First-principles data

A Hf atom (bonded to 4 N, and to F of the surface) of intact adsorbed Hf(NMe2)4 on amorphous HfO2 with 6.7 F per nm² (coverage 0.84 per nm²) was studied in r²SCAN ΔSCF on r²SCAN+rVV10 geometries (remark: its lab check passed, but had no case like this; one small patch, and a learned potential made the glass; the surface is metastable, as it has a lower form; its calibration, in a metal, may not carry over; less sure for a transition metal in a compound), where its Hf 4f7/2 BE (vs. E_vac of the adsorbate-free surface, one-point calibration to experiment) equals 21.66 eV.